Computed values

According to DFT-r2SCAN, Rh3PdGa2 [Pmc21] has a volume of 13.9 Å³ per atom.